Simulation summary

At the r2SCAN level, Nb2TaC2 [No. 15] shows an average of the 4 shortest interatomic distances from the Nb site of 2.209 Å.